Simulation summary

formula & space group & theory & remark & electronic DOS in a window of about ±0.2 eV centered on the Fermi energy [states/eV per atom] & mean Fermi velocity ⟨v$_{F}$⟩ [10⁵ m/s] & spin polarisation of the electronic states near the Fermi level [%] & largest on-site spin moment [Bohr magnetons] \\
\hline
CrC$_{2}$ & P6/mmm, hexagonal & SCAN & not the ground state & 0.318 & 4.561 & -26.59 & 2.435 \\